{"compound": "wurtzite AlN", "space_group": "P63mc", "system": "Hf on Al's site next to a vacancy of Al, charge +1, spin 3/2, about Cs symmetry, nucleus: N with 2 Al at 1.84 Å and 1 Hf at 1.96 Å, 3.27 Å from the atom with the most spin", "method": "PBEsol on HSE06 geometries", "remark": "the ground state is unsure", "isotropic part of the nitrogen-14 hyperfine tensor [MHz]": 5.61, "axial part b of the ¹⁴N hyperfine interaction (A∥ = a_iso + 2b) [MHz]": 3.55, "¹⁴N nuclear quadrupole coupling constant [MHz]": -1.84, "spin density integrated over the atom's Voronoi cell [electrons]": 0.247}
{"compound": "zinc-blende boron nitride", "system": "vacancy–Mg complex (V_N–Mg_B), charge +1, spin 1/2, about C3v symmetry, nucleus: N with 4 B at 1.48 to 1.61 Å, 1.48 Å from the atom with the most spin, mean of 3 alike", "method": "PBEsol on HSE06 geometries", "isotropic part of the nitrogen-14 hyperfine tensor [MHz]": -0.34, "axial part b of the ¹⁴N hyperfine interaction (A∥ = a_iso + 2b) [MHz]": 1.39, "¹⁴N nuclear quadrupole coupling constant [MHz]": -0.48, "spin density integrated over the atom's Voronoi cell [electrons]": 0.021}
{"compound": "wurtzite GaN", "space_group": "P63mc", "system": "Os on Ga's site, charge +3, spin 1, about C3v symmetry, nucleus: N with 1 Os at 1.88 Å and 3 Ga at 2.08 Å, 1.88 Å from the atom with the most spin", "method": "r2SCAN on HSE06 geometries", "remark": "in a test radical the isotropic part was over 25% off the all-electron value", "isotropic part of the nitrogen-14 hyperfine tensor [MHz]": 4.66, "axial part b of the ¹⁴N hyperfine interaction (A∥ = a_iso + 2b) [MHz]": -2.36}